Calculations on an O atom (bonded to 3 In and 1 Ga; to 3 In without the defect; 3.69 Å from the defect) at interstitial H (charge -1; as a hydroxyl; nearest metals In at 2.6 Å, Zn at 2.6 Å, Ga at 3.0 Å, Ga at 3.0 Å and Ga at 3.1 Å) in low-density a-InGaZnO4 model with ρ = 5.24 g·cm⁻³ with HSE06 on r²SCAN geometries (remark: such values missed their lab check; a learned potential made the glass; metals trap two of the electrons, and in HSE06 such forms are almost never as stable as charge +1) yield a ¹⁷O quadrupolar coupling constant C_Q of 2.35 MHz.